Computed values

We ran r²SCAN on the (1 0 0) tetragonal MgLaIrGe2 surface (I-4m2) (6.2 Å thick film) and found that its work function is 3.62 eV.
We ran PET-OMAD-S (machine-learned potential) on a neutral H_i center in rhombohedral ordered Ga0.375Al0.625P0.25As0.75 (R3m) (48-site supercell, all Δμ = 0 relative to the elemental phases) and found that its defect formation energy is 1.16 eV.
We ran HSE on an atomically thin sheet of monoclinic YGaI4 (C2/m) (1 layer thick) and found that its ionization potential is 5.79 eV.
We ran rev-vdW-DF2 on a neutral Ag_Au center (site 2 of 2) in hexagonal Au6AgSn (P-6m2) (24 atoms/cell) (remark: doubtful) and found that its density of states within about 0.4 eV of the Fermi level is 0.285 states/eV per atom.
When an Ag_Al center in tetragonal MgAl2O4 (I4_1/amd) (substituted fraction x = 1/8) is calculated with N12, the substitution energy is 9.09 eV.
We ran HSE on the (100) surface of VPd2 (Immm) (12.1 Å film) (remark: doubtful: it includes the strain energy of another functional's geometry) and found that its surface energy is 1.95 J/m².
We ran r²SCAN on the (1 1 0) tetragonal Nb5S2 surface (I4/mmm) (9.5 Å thick film) and found that its work function is 4.09 eV.
When tetragonal ordered Zr0.5Ti1.5NbSb (I4mm) is calculated with PET-OMat-S (machine-learned potential), the volume is 19.1 Å³ per atom.
We ran HSE06+D3(BJ) on As2Te3 (P-1) (remark: doubtful) and found that its calculated gap between filled and empty levels is 0.131 eV.
We ran r²SCAN on the (1 0 0) tetragonal PbTe3 surface (P4/nmm) (11.2 Å thick film) and found that its mean distance to the nearest neighbour is 3.003 Å, its distance between the film's outermost nuclei is 9.374 Å and its shortest distance between two atoms is 2.919 Å.
When a neutral V_Cl center (site 1 of 3) in monoclinic MoOCl3 (C2) (30-site supercell, all Δμ = 0 relative to the elemental phases) is calculated with BEEF-vdW (remark: doubtful: it includes the strain energy of another functional's geometry), the defect formation energy is 2.53 eV.
When YPb3 (Pm-3m) is calculated with GGA-PBEsol, the bulk modulus is 57 GPa.